We ran r²SCAN on Ti4CoGe in P4/mcc and found that its nearest-neighbour Ti–Co distance is 2.52 angstrom and its d$_{NN}$(Ge–Ge) is 2.56 angstrom.